Task: estimate the DFT-r2SCAN result for LaYPS (112̄0) in R3m, rhombohedral (film 8.1 angstroms in thickness).
Answer: work function Φ 2.8 eV

Task: estimate the DFT (LDA) result for the (0001) surface of NbMo6 in R-3m (12.7 Å film).
Answer: work function Φ 3.8 eV